Simulation summary

Q: What does r2SCAN meta-GGA give for K2LiAlH3F3 (space group R3m, rhombohedral)?
A: The net moment is 0.00 μB per atom.